Calculated properties

crystal; system; functional; remark; energy of solution at the energetically preferred site (w.r.t. the free gas, negative means bound, median of 5 model cells) [eV]
amorphous ZrSiO4; one H2O molecule; PBE0-D3(BJ) on r2SCAN+rVV10 geometries; "not checked against measurements; a learned potential made the glass; for the intact gas, which may also react with the glass"; -1.24
amorphous Ga2O3; one Kr atom; PBE0-D3(BJ) on r2SCAN+rVV10 geometries; "not checked against measurements; a learned potential made the glass"; 1.36